Computed values

compound  space group  theory  isotropic aggregate V_S [km/s]  Debye temperature Θ_D from the average sound velocity [K]
Hg₃CdS₂TeSe  Amm2, no. 38  PET-MAD-S 1.6 (machine-learned potential)  1.381  150.7
Cd₃MgTe₂Se₂  Cmm2, no. 35  DFT-r2SCAN  1.697  180.1